First-principles data

1. methylated a-SiO2 (SiOCH model) with 2.8 Si-CH3 and 1.4 OH per nm², (tert-butyl)(dimethylamino)dimethylsilane adsorbed, slab cell with a surface area of 1.45 nm²: transition-state theory on rev-vdW-DF2//r2SCAN+rVV10 (remark: not checked against measurements; one patch of a glass that a learned potential made; the slab may have a lower form) Arrhenius E_a for molecular desorption at 250 °C 0.72 eV, log10 of the rate constant for non-dissociative desorption in s⁻¹ at 150 °C 10.6, log10 of the rate constant for non-dissociative desorption in s⁻¹ at 250 °C 12.2